DFT results

With rVV10, we obtain for ordered MoSe₁.₅Te₀.₅ in No. 160 a heat of formation of -0.47 eV atom⁻¹. With AM05, we obtain for ZnV₃ in No. 221 a heat of formation of 0.07 eV atom⁻¹. With LDA, we obtain for PtVSe₃Te in No. 12 (remark: doubtful: it includes the strain energy of another functional's geometry) a heat of formation of -0.37 eV atom⁻¹. With LDA, we obtain for PtSnHfSe₆ in No. 146 (remark: doubtful: it includes the strain energy of another functional's geometry) a heat of formation of -0.61 eV atom⁻¹.